Compound & Space group & Case & Method & Remark & Result \\
\hline
NiAl(110)/O-terminated α-quartz SiO$_{2}$(0001) coincidence interface with S substituted on Al sites & - & 1 solute per 1.74 nm², 15:8 surface unit cell match, twist angle 30°, SiO$_{2}$ strain 2.9% and 0.8% & DFT-r2SCAN & not checked against measurements; an idealized interface, with no sites tried inside the SiO2; the partner has distorted; a lower, rearranged form isn't counted; the solute relaxes over 1 Å off that site & solute segregation energy to the energetically preferred site from a substitutional site in bulk NiAl (negative if bound) -2.74 eV \\
α-quartz SiO$_{2}$(0001) with a geminal silanol density of 9.7 × 10^14 OH/cm² & - & etch step (*O)2SiF2 + H2O(g) → (*O)SiF2(OH) + *OH (H2O breaking the Si-O back bond), surface unit cell of 1.44 nm² & HSE06-D3(BJ)//r2SCAN+rVV10 & not checked against measurements & adsorption energy before reaction (negative if bound) -0.67 eV; ΔE$_{rxn}$ (separated reactants → product) -0.23 eV \\
a-Al$_{2}$O$_{3}$ with a surface OH coverage of 7.2 per nm² & - & reaction O-H* + MoCl5 → O-MoCl4* + HCl at a full inhibitor layer of aniline (bound by aniline + OH* → C6H6N* + H2O; 4.5 per nm²), at a gas pressure of 10 Pa, in a 1.11 nm² simulation cell & transition-state theory on rev-vdW-DF2//r2SCAN+rVV10 & not checked against measurements; from a constrained structure, not a true saddle; one patch of a glass that a learned potential made; the final products' energy is unknown; the slab has a lower form; with estimated vibrations & log10 of the net rate per site in s⁻¹ at 250 °C, ignoring competing reactions -39.8; log10 of the net rate per site in s⁻¹ at 400 °C, ignoring competing reactions -31.5; log10 of the net rate per site in s⁻¹ at 550 °C, ignoring competing reactions -26.2 \\
substitutional N at the O site in amorphous InGaZnO$_{4}$ quenched at 270 K/ps & - & on a fourfold-coordinated O site with Zn (1.89, 1.95, 2.10 Å) and In (2.17 Å) neighbors in the pristine host & DD-PBE0 & a learned potential made the glass; not checked against measurements, and a related check on crystals missed; a single hole may be bound too weakly; one site in one model & effective correlation energy U_eff -0.43 eV \\
scandium trialuminide (Al$_{3}$Sc) & Pm$\bar{3}$m & Cu-for-Al substitution & DFT-r2SCAN & not checked against measurements & formation energy above that of the most favorable Cu site, at the Al-rich extreme where the formation energy of a native defect falls to zero 0.00 eV; formation energy above that of the most favorable Cu site, at the Sc-rich extreme where the formation energy of a native defect falls to zero 0.00 eV; formation energy relative to the most stable Cu site, at the midpoint of the chemical potential range 0.00 eV \\
Ge_N defect in a freestanding h-BN monolayer & - & - & rev-vdW-DF2 & depends on the cell's size; not checked against measurements & formation energy when neutral (from diamond-structure Ge and N2 gas) 7.61 eV \\
first TS on the Si–O cleavage pathway for attack of HF together with H$_{3}$O⁺ on the SiO$_{2}$ model cluster Si(OH)$_{3}$-OSiF$_{3}$ in water & - & 3 further explicit waters, etchant at 1 mol/L, its parts already together, associative path; at this point: Si-F forms and H transfer & ωB97M-V/SMD//B3LYP-D4 & - & Si(central)–O(leaving) Wiberg index 0.60; IAO partial charge of the central Si 1.94 e; IAO partial charge of the leaving oxygen atom -1.02 e; Si-F Wiberg bond order (forming bond) 0.19 \\
C & Fd-3m & O on C's site, charge -1, 1 unpaired electron, no free-carrier scattering & r2SCAN + T-matrix and Boltzmann transport & this method missed its lab check on dopants that give free carriers; leaves out scattering by the defect's spin or reorientation; rough, as its spin state depends on the k-points & lattice contribution to the thermal conductivity at 300 K with 1 × 10¹⁷ defects per cm³ 2330 W/(m·K); 300 K lattice thermal conductivity at a defect density of 1E18 cm-3 2200 W/(m·K); k$_{L}$ (300 K, defect conc. 1e19 cm⁻³) 1580 W/(m·K); κ$_{L}$ at 300 K with 1 × 10²⁰ defects/cm³ 692 W/(m·K); lattice thermal conductivity at 300 K for a defect concentration of 1 × 10²¹ cm⁻³ 259 W/(m·K) \\
a-InGaZnO (In:Ga:Zn = 3:1:2) & - & O atom (bonded to 2 In, 1 Ga and 1 Zn; 2.76 Å from the defect) at interstitial H (charge -1; as a hydroxyl; nearest metals Zn at 2.5 Å, Ga at 2.9 Å, In at 2.9 Å, Ga at 2.9 Å and In at 3.0 Å) & HSE06 on r2SCAN geometries & such values missed their lab check; a learned potential made the glass; it may ionize in a larger cell; metals trap two of the electrons, and in HSE06 such forms are almost never as stable as charge +1 & ¹⁷O C_Q 3.27 MHz \\
Mo(CO)₃* → Mo(CO)₂* + CO* on Mo(321) & - & - & harmonic transition-state theory on r2SCAN+rVV10//rev-vdW-DF2 & the same calculation in rev-vdW-DF2 missed its lab check on barriers & base-10 logarithm of the forward reaction rate constant in s⁻¹ at 200 °C 8.3; base-10 logarithm of the forward reaction rate constant in s⁻¹ at 300 °C 9.2; base-10 logarithm of the forward reaction rate constant in s⁻¹ at 400 °C 9.8; 300 °C reverse rate constant per site at unit coverages, log10(k/s⁻¹) 7.3 \\
amorphous In-Ga-Zn oxide (In:Ga:Zn = 1:3:2) & - & O atom (neighbours Ga at 1.80 Å (which has 3 O), Zn at 1.92 Å (4 O), Ga at 1.95 Å (5 O); 2.48 Å from the defect) at an O vacancy (charge +1; the missing O was bonded to 2 In, 1 Ga and 1 Zn; nearest metals In at 1.7 Å, Ga at 1.8 Å, Zn at 2.6 Å, In at 2.6 Å and Ga at 3.7 Å) & LAK on r2SCAN geometries & a learned potential made the glass; this form is never the stable one in HSE06 & local s spin magnetization inside the PAW sphere 0.003 electrons; p-electron spin moment of the atom within its PAW sphere 0.067 electrons \\
the reaction N(CH3)3* → CH3N(CH2)CH3* + H* on Al-terminated Al3Ti(110) & - & - & r2SCAN+rVV10//rev-vdW-DF2 & not checked against measurements & Δ$_{r}$E for separately adsorbed species 0.31 eV \\
fcc iridium(111) electrodes sandwiching roughly 10 Å of melt-quenched TaN & - & mean of 3 small samples, listed from the bottom up, close-packed rows parallel, the two leads aligned & DFT-r2SCAN & this method missed its lab check; a learned potential made the glass; the film is partly ordered & W$_{sep}$ (rigid) at the weakest rigid cut 3.83 J m-2; relaxed work of separation at the weakest rigid cut 3.61 J m-2 \\
outward nitrogen transport at the (10$\bar{1}$0)-oriented ruthenium surface & - & areal density 1.4 N atoms/nm², from the strongest binding site no more than 2.15 Å below the surface to the strongest one on it & RPBE on rescaled rev-vdW-DF2 geometries & - & overall energy barrier without zero-point correction 0.00 eV \\
single adatom of Mo on Co(0001) with one quarter of its top-layer sites taken by Pb & - & - & transition-state theory on r2SCAN+rVV10 with RPBE's prefactor & not checked against measurements; the adatom is metastable, as it's lower once it enters or rearranges the surface; the added element's arrangement is assumed & Γ$_{hop}$ per path in the easiest direction at 25 °C 0.00013 s⁻¹; Γ$_{hop}$ per path in the easiest direction at 100 °C 0.25 s⁻¹; Γ$_{hop}$ per path in the easiest direction at 250 °C 1300 s⁻¹; Γ$_{hop}$ per path in the easiest direction at 400 °C 160000 s⁻¹ \\
aqueous equilibrium [LaCl(H2O)7]²⁺ + H2O ⇌ [LaCl(OH)(H2O)7]⁺ + H⁺ & - & - & LC-ωPBE-D3(BJ)/SMD//B3LYP-D4 with no outer waters and a literature proton hydration energy & the same calculation in ωB97M-V/SMD missed its lab check; the method's mean absolute error on like measurements is 4.1 log units & pKa value at 25 °C 16.2 \\
magnesia (MgO) & - & Zn interstitial defect, defect charge +2, carrier-phonon scattering not included & r2SCAN + T-matrix and Boltzmann transport & this method missed its lab check on dopants that give free carriers; the defect's scattering is probably a little low & n$_{defect}$ for a 10% reduction in κ$_{L}$ at 300 K 1.1e+19 cm^-3; n$_{defect}$ for a 50% reduction in κ$_{L}$ at 300 K 1.6e+20 cm^-3 \\
amorphous In-Ga-Zn oxide (In:Ga:Zn = 10:1:1) & - & In atom (bonded to 6 O at 2.08 to 2.36 Å), defect-free, quenched sample 1 & HSE06 on r2SCAN geometries & such values missed their lab check, which had only other elements; a learned potential made the glass & C_Q (e²qQ/h) of ¹¹⁵In -249 MHz \\
bixbyite In2O3 & Ia-3 & La on In's site, on the 24d site with 6 O neighbours at a mean 2.19 Å & DFT-r2SCAN & - & Bader charge of the La atom in charge state +2 2.10 e; Bader charge of the La atom in charge state 0 2.13 e \\
AlN(0001) with its top Al layer fully capped by NH$_{2}$ and NH$_{3}$ in a 3:1 ratio & - & surface Al atom (bonded to 3 N, and to Cl of the adsorbate; 1.9 Å below the adsorbate-free surface's top heavy atom) beside reacted Si2Cl6 (split into Cl5H2NSi2 (with NH2 from the slab, with no bond to the surface) and Cl (on Al)), at a coverage of 1.00/nm² & r2SCAN ΔSCF on r2SCAN+rVV10 geometries & its lab check passed, but had no case like this; the slab has an unscreened polarization field; other products may be lower & Al 2p3/2 core-level shift from the substrate line (final-state part only) 0.04 eV \\
Ge–Si bond-breaking reaction of water with Ge(SiH$_{3}$)(OH)$_{2}$-SiH$_{3}$ (a cluster mimicking SiGe) promoted by F⁻(aq) & - & associative pathway, 3 additional explicit waters, etchant concentration 1 mol/L & ωB97M-V/SMD//B3LYP-D4 & this method missed its lab check; ωB97M-V's barriers for Ge and SiGe are far above those from measured etch rates & gas-phase electronic contribution to ΔG‡ at 25 °C -25.0 kJ/mol; ΔΔG‡_solv (continuum model, 25 °C) 93.8 kJ/mol; ΔZPE term of the free-energy barrier ΔG‡ at 25 °C 4.4 kJ/mol; thermal enthalpy contribution to ΔG‡ at 25 °C -4.8 kJ/mol; −TΔS‡ at 25 °C 64.7 kJ/mol \\
β-Si3N4(0001) with 6.0 NH2 and 6.0 NH per nm² & - & Cl atom (in Cl2H2NSi; bonded to Si; one of 2 alike) of the adsorbed product of the step N-SiCl3* + NH3 → N-SiCl2(NH2)* + HCl (earlier: SiCl4 binds at N-H and loses Cl as HCl), coverage 0.67 per nm² & r2SCAN ΔSCF on r2SCAN+rVV10 geometries & its lab check passed, but had no case like this; the product may have lower forms & Cl 2p3/2 core-level binding energy (CLBE, from the surface's pre-adsorption vacuum level, aligned to one measured peak) 203.86 eV \\
isolated neutral Zr–Sb atom pair & - & head-on impact, CM-frame energies, lowest electronic state obtained & scalar-relativistic CCSD(T) & not checked against measurements; less sure, as one determinant describes the pair poorly & distance of closest approach at 3 eV 1.968 angstrom; distance of closest approach at 10 eV 1.788 angstrom \\
ScCoB$_{4}$ & Pbam & after r2SCAN structural relaxation, unit cell with c < a < b & DFT-r2SCAN & - & specific Sharvin conductance, (111) plane 0.376 ×10¹⁵ S/m² \\